First-principles data

Within DFT (PBEsol), 4H-silicon carbide (initially P63mc) (remark: doubtful: it includes the strain energy of another functional's geometry) is found to have an energy relative to the Imm2 structure of -362.1 meV/atom.